Simulation summary

According to DFT (r2SCAN), Y5Fe2Se2 in Cmcm, no. 63 has a mean Bader charge (Y) of 1.33 e, a mean Bader charge (Fe) of -1.69 e and a mean Bader charge (Se) of -1.62 e. According to r2SCAN+rVV10, CaCo in R-3m, no. 166 has a mean Bader charge (Ca) of 1.00 e and a mean Bader charge (Co) of -1.00 e. At the DFT (r2SCAN) level, ScHf4Rh5 in P4/mmm, no. 123 shows a mean Bader charge (Sc) of 1.58 e, a mean Bader charge (Hf) of 1.63 e and a mean Bader charge (Rh) of -1.62 e. At the r2SCAN+U level, Fe3OF5 in Cmmm shows a mean Bader charge (Fe) of 1.73 e, a mean Bader charge (O) of -1.21 e and a mean Bader charge (F) of -0.80 e. At the DFT (r2SCAN) level, Pd3Cu in Pm-3m shows a mean Bader charge (Pd) of -0.10 e and a mean Bader charge (Cu) of 0.31 e. At the DFT (r2SCAN) level, Y13Ru2 in P-1 shows a mean Bader charge (Y) of 0.60 e and a mean Bader charge (Ru) of -3.42 e. At the DFT (r2SCAN) level, La3In3AlGe2 in P-62m, no. 189 shows a mean Bader charge (La) of 1.31 e, a mean Bader charge (In) of -0.43 e, a mean Bader charge (Al) of 0.01 e and a mean Bader charge (Ge) of -1.32 e. According to r2SCAN+rVV10, SbCl3F2 in I-4 has a mean Bader charge (Sb) of 2.79 e, a mean Bader charge (Cl) of -0.45 e and a mean Bader charge (F) of -0.72 e. According to DFT (r2SCAN), Sm3Os in Pnma, no. 62 has a mean Bader charge (Sm) of 0.86 e and a mean Bader charge (Os) of -2.59 e. At the DFT (r2SCAN) level, Ti8C2N in C2/m, no. 12 shows a mean Bader charge (Ti) of 0.82 e, a mean Bader charge (C) of -2.23 e and a mean Bader charge (N) of -2.07 e. According to r2SCAN+U, ZnAl2VO6 in C2/c, no. 15 has a mean Bader charge (Zn) of 1.37 e, a mean Bader charge (Al) of 2.57 e, a mean Bader charge (V) of 2.21 e and a mean Bader charge (O) of -1.45 e. At the r2SCAN+U level, Sr6MnIn(BO3)6 in P-1 shows a mean Bader charge (Sr) of 1.65 e, a mean Bader charge (Mn) of 1.88 e, a mean Bader charge (In) of 2.03 e, a mean Bader charge (B) of 2.39 e and a mean Bader charge (O) of -1.57 e. At the r2SCAN+U+rVV10 level, Fe3(O2)4(PO4)2 in P-1 shows a mean Bader charge (Fe) of 1.71 e, a mean Bader charge (P) of 3.86 e and a mean Bader charge (O) of -0.80 e. According to r2SCAN+U, iron fluorosulfate (Fe(SO4)F) in P-1, no. 2 has a mean Bader charge (Fe) of 2.12 e, a mean Bader charge (S) of 4.13 e, a mean Bader charge (O) of -1.38 e and a mean Bader charge (F) of -0.72 e. According to DFT (r2SCAN), LaNi2Zn2 in I4/mmm, no. 139 has a mean Bader charge (La) of 1.45 e, a mean Bader charge (Ni) of -0.68 e and a mean Bader charge (Zn) of -0.05 e. According to r2SCAN+U, Cr3W(PO4)6 in P1, no. 1 has a mean Bader charge (Cr) of 2.23 e, a mean Bader charge (W) of 3.35 e, a mean Bader charge (P) of 3.91 e and a mean Bader charge (O) of -1.40 e.